PdPtNi6 (P-6m2), spins ferromagnetic by r²SCAN => magnetic moment 0.64 μ_B/atom
LuScTa2N4O2 (Fmm2) by HSE (remark: doubtful: it includes the strain energy of another functional's geometry) => formation energy from the elements -1.87 eV/atom
ScMn2 (Fd-3m), on the lattice of ScOs2 by PBEsol+DMFT => largest long-lived d-shell local moment in the paramagnetic state 2.080 μ_B, maximum instantaneous local moment of a d shell 2.857 μ_B
Hf3Ni3Ge2Si (P-62m, no. 189) by BEEF-vdW => formation energy from the elements -0.71 eV/atom
Y5CoHg4 (P4/mmm), at 2 GPa by HSE => density of electronic states g(E) within roughly 0.2 eV on either side of the Fermi level 0.501 states/eV per atom, spin polarization P close to the Fermi level 0.74 %, largest local spin magnetic moment μ_spin 1.797 μ_B
KTaO2 (P63/mmc, no. 194) by GGA-PBEsol => shear modulus (VRH average) 102.5 GPa, isotropic Young's modulus in the Voigt–Reuss–Hill (VRH) scheme 253.3 GPa, elastic stiffness constant C11 347.2 GPa, elastic stiffness constant C12 107.6 GPa, elastic stiffness constant C13 60.70 GPa
PbH4 (C2/c) by optB88-vdW => computed band gap E_g 3.40 eV
Mg2Cd3S3Se2 (Imm2), +0.5% uniaxial strain along [001] by MACE-MPA-0 (machine-learned potential) => strain energy per atom 0.049 meV atom⁻¹, longitudinal stress in uniaxial tension (+) or compression (−) 0.117 GPa